LDA on r²SCAN geometries predicts that the coherent twin boundary with (111) as the twin plane in ZnTe in F-43m, No. 216 (rotation twin, p = 10×10²⁰ cm⁻³) (remark: not checked against measurements) has a planar fault energy of 12.2 mJ/m².
LDA on r²SCAN geometries predicts that the growth-type intrinsic stacking fault (I1) on (0001) in Hf in P6_3/mmc, No. 194 (εzz = −3% (z ∥ plane normal), enthalpy at the corresponding fixed σzz) (remark: not checked against measurements) has a planar fault energy of 224 mJ/m².
r2SCAN meta-GGA gives the antiphase boundary on (110) in GaAs in F-43m (after sliding sideways from the ideal structure, with 10×10²⁰ free holes per cm³) (remark: not checked against measurements) a planar fault energy of 414 mJ/m².
RPBE on r²SCAN geometries predicts that the (110) antiphase boundary in AlRu in Pm-3m, No. 221 (strain ε⊥ = −3% (compressive), shift vector 1/2[1-11], after in-plane sliding from the ideal registry, incl. work against constant stress σ⊥) (remark: the same calculation in r2SCAN missed its lab check) has a planar fault energy of 755 mJ/m².